1. intermetallic AcIn$_{3}$ in P6$_{3}$/mmc, (0001)-oriented surface: r²SCAN+rVV10 work function 3.46 eV
2. KNaNbOF$_{5}$ in Pna2$_{1}$: r2SCAN maximum electromechanical coupling coefficient k_t² 1.1 %, highest longitudinal piezoelectric charge constant 5.6 pC/N, e$_{33}$,max 0.15 C/m², largest thin-film transverse piezoelectric coefficient e31,f 0.15 C/m², maximum longitudinal piezoelectric voltage coefficient 108.4 mV m/N, largest ratio of the squared effective piezoelectric coefficient e$_{31}$,f to the absolute permittivity 0.4 GPa
3. TlCu$_{3}$In$_{7}$Te$_{12}$I in R3: r²SCAN+rVV10 enthalpy of formation -0.36 eV atom⁻¹
4. intermetallic AgZn$_{3}$ in P$\bar{4}$m2, (1 1 2)-oriented surface: r2SCAN surface energy γ 0.98 J/m2
5. Si$_{3}$P$_{4}$ in C2/m: r2SCAN G-modulus 28 GPa, Young's modulus 63 GPa
6. Mo$_{3}$Re$_{2}$Si$_{3}$ (molybdenum rhenium silicide) in I4/m: r2SCAN enthalpy of formation -0.29 eV atom⁻¹
7. mercury diiodate in P3: r²SCAN+rVV10 density 6.94 g/cm³, energy above the convex hull of competing phases 18 meV/atom, cohesion energy 2.69 eV atom⁻¹
8. Hf2O in Pnnm, (201) surface: r2SCAN work function 3.10 eV
9. SrZrTeO6 in P312, (10-11) surface: r2SCAN (remark: may be polar) surface energy γ 0.98 J/m2
10. Bi$_{4}$(O$_{2}$)F$_{10}$ in P$\bar{1}$: r²SCAN+rVV10 bulk elastic modulus 53 GPa
11. KAuTe (potassium gold telluride) in P6$_{3}$/mmc, (11$\bar{2}$2)-oriented surface: r2SCAN surface energy γ 0.28 J/m2
12. HfSnO4 in Pmc21: PBE0 calculated smallest direct band-gap energy E$_{g}$,dir 5.16 eV, bandgap calculated with spin–orbit coupling (SOC) 5.16 eV, density 7.24 g/cm³, energy above the convex hull of competing phases 130 meV/atom